Crystal; Symmetry; System; Theory; Remark; Result
In2O3 with an amorphous structure; -; "O atom (bonded to 4 In; to 3 In without the defect; 2.50 Å from the defect) at interstitial H (charge -1; as H on metal; nearest metals In at 1.8 Å, In at 2.0 Å, In at 2.8 Å, In at 3.2 Å and In at 3.3 Å)"; r²SCAN; "such values missed their lab check; a learned potential made the glass; usually not the lowest form at this charge"; "¹⁷O NMR quadrupolar coupling parameter C_Q 3.93 MHz; electric-field-gradient (EFG) asymmetry η 0.89"
hydroxylated anatase TiO2 (001) facet with 4.7 singly coordinated OH groups per nm²; -; "C atom (in C9H21O3Ti; bonded to H, O and 2 C; one of 3 alike) of the adsorbed product of the step O-H* + Ti(OiPr)4 → O-Ti(OiPr)3* + iPrOH, θ = 0.78 nm⁻²"; r²SCAN ΔSCF on r²SCAN+rVV10 geometries; "not checked against measurements; the real surface's full reconstruction is left out; the product may have lower forms"; "core-level C 1s binding-energy shift (relative to C bonded to H, O and 2 C in gaseous Ti(OiPr)4) -0.58 eV; initial-state part of the C 1s shift (relative to C bonded to H, O and 2 C in gaseous Ti(OiPr)4) 0.44 eV; final-state (screening) part of the C 1s shift (relative to C bonded to H, O and 2 C in gaseous Ti(OiPr)4) -1.02 eV"
cyclo[CH(SiI)CHCHCHCH]* ⟶ cyclo[CH(Si)CHCHCHCH]* + I* on Mo3Si(110) with Si termination; -; -; RPBE//rev-vdW-DF2; the top lies below the separated reactants or products; energy barrier for the surface reaction from the adsorbed initial state -0.04 eV
a single Hf adatom on Co(0001); -; -; transition-state theory on RPBE; the same calculation in r2SCAN+rVV10 missed its lab check on barriers; "hop frequency per pathway in the easiest direction at 25 °C 7.7e+08 s⁻¹; hop frequency per pathway in the easiest direction at 100 °C 3.6e+09 s⁻¹; hop frequency per pathway in the easiest direction at 250 °C 2e+10 s⁻¹; hop frequency per pathway in the easiest direction at 400 °C 5.3e+10 s⁻¹"
CF3CFCH2OH⁺ (rearranged) + F dissociation channel of gas-phase C2F5CH2OH⁺; -; parent molecule: 2,2,3,3,3-pentafluoro-1-propanol; ωB97M-V//ωB97X-D3(BJ); not checked against measurements; dissociation energy (T = 0 K) 2.47 eV
the aqueous equilibrium [MoF(H2O)5]²⁺ + F⁻ ⇌ [MoF2(H2O)4]⁺ + H2O; -; -; r²SCAN-D4/SMD//B3LYP-D4 with no outer waters; "the same calculation in ωB97M-V/SMD missed its lab check; the method's mean absolute error on like measurements is 8.8 log units"; base-10 logarithm of the binding constant K at 25 °C 20.6
InGaZnO4; P2/m; N on O's site next to Sn on In's site, with its cations ordered, in its lowest form at each charge; DD-r²SCAN; not checked against measurements; "relaxation volume ΔV_rel of the 0 charge state -0.2 Å^3; dE_f/dε for biaxial strain in the (001) plane, tension positive, q = 0 50 meV/%; strain coefficient of the formation energy for uniaxial stress along [100], tension positive, charge state q = 0 17 meV/%"
amorphous Al2O3 with 7.2 OH per nm²; -; intact adsorbed AlEt3, coverage 0.90 per nm²; r²SCAN on r²SCAN+rVV10 geometries; "one small patch, and a learned potential made the glass; the surface is metastable, as it has a lower form"; vacuum-level shift upon adsorption (vs. the adsorbate-free surface) 0.60 eV